Crystal & Space group & System & Method & Remark & Result \\
\hline
Sr2HfTiO6 & Pmm2 & - & SCAN & doubtful: it includes the strain energy of another functional's geometry & formation energy -3.62 eV/atom \\
MoO2 & - & ultrathin sheet & DFT-PBEsol & - & electron affinity 5.64 eV \\
Ti7PdSi8 & #6 & - & DFT (LDA) & - & calculated band gap 0.00 eV \\
SnGe5N8 & R-3m & -1% uniaxial strain along [1-100] & DFT-PBE & - & electron effective mass 0.16 m_e \\